Simulation summary

CAM-B3LYP predicts that CdSnN2 [I-42d] (on the lattice of CdGeN2) has a theoretical lowest direct bandgap of 4.012 eV.
DD-r²SCANH predicts that triclinic ordered Sn0.25Ge0.75O [P1] has a theoretical lowest direct bandgap of 3.319 eV.
HSE06 hybrid DFT gives PbZnS2 [Pmn21] a theoretical lowest direct bandgap of 1.789 eV.
r2SCAN meta-GGA gives ScAsSe3 [P21/m] a theoretical lowest direct bandgap of 0.938 eV.